Computed values

## titanium vanadium selenide TiV2Se6, Ti_V (q = 0) in a sheet, cell size N_atoms = 27
LDA results
work function: 5.56 eV

## Ti6CoCu intermetallic in I4/mmm, #139, (1 0 0)-oriented surface, 8.4 Å slab
LDA results
work function: 3.54 eV

## calcium indium fluoride CaInF6 in Fm-3m, #225, (0 0 1)-oriented surface, 17.2 Å slab
WC results
work function: 9.65 eV

## titanium sulfide Ti5S4 in I4/m, #87, (1 1 0)-oriented surface, 13.2 Å slab
MS1 results
work function: 3.39 eV

## TiTa2NbMo4 intermetallic in R-3m, #166, (11-20)-oriented surface, 6.8 Å slab
r2SCAN results
work function: 4.69 eV

## PoSe3 in Im-3m, (001) surface, 8.8 Å film
PBEsol results
work function: 4.59 eV

## niobium tungsten molybdenum carbide NbWMo2C2 in P21, #4, (0 0 1)-oriented surface, 18.2 Å slab
r2SCAN results
work function: 3.88 eV

## AgInSn3 intermetallic in C2/m, #12, (0 0 1)-oriented surface, 11.6 Å slab
PBEsol results
work function: 4.08 eV

## zirconium aluminum silicide ZrAl2Si in I4/mmm, #139, (1 0 0)-oriented surface, 3.8 Å slab
PBEsol results
work function: 4.38 eV

## Ti2FePt intermetallic in P4/mmm, #123, (1 1 0)-oriented surface, 8.1 Å slab
mBEEF results
work function: 4.38 eV

## PtAl3 intermetallic in Pnma, #62, (0 1 0)-oriented surface, 11.5 Å slab
r2SCAN results
work function: 3.88 eV

## WCo in P63/mmc, (10-10) surface, 4.1 Å film
HSE06 results
work function: 4.41 eV